## GeSi3 (P-4m2), Gd on Si's site, an ordered alloy, on the 2g site with 2 Si + 2 Ge neighbours at a mean 2.38 Å
r2SCAN results
nearest-neighbour Gd–Ge distance, charge state +1: 2.69 Å
off-center distance of the Gd dopant, charge state +1: 0.97 Å
nearest-neighbour Gd–Ge distance, charge state 0: 2.72 Å
off-center distance of the Gd dopant, charge state 0: 0.87 Å
nearest-neighbour Gd–Si distance, charge state -1: 2.79 Å
off-center distance of the Gd dopant, charge state -1: 0.97 Å